We ran DFT-PBEsol on a neutral calcium antisite on the barium site in rhombohedral Ba2Sr2Ca3 (R-3m) (28-atom cell) and found that its density of electronic states g(E) within roughly 0.4 eV on either side of the Fermi level is 1.430 states/eV per atom.

We ran DFT-PBEsol on Ca2Ru3CoGe4 (P-4m2) (remark: doubtful: it relaxed to a cell whose proportions differ from the given one's by over 8%) and found that its density of electronic states g(E) within roughly 0.4 eV on either side of the Fermi level is 0.591 states/eV per atom.